DFT results

1. SiC (F-43m, No. 216), (111) nanotwin three interplanar spacings thick, for the pair of interfaces, repeat distance 53 Å: HSE06 on r2SCAN geometries (remark: not checked against measurements; a shift away from the gap comes only from the repetition; not converged with the faults' spacing) computed band gap narrowing 0.016 eV, valence band edge relative to the perfect crystal's 0.055 eV, conduction band edge relative to the perfect crystal's 0.039 eV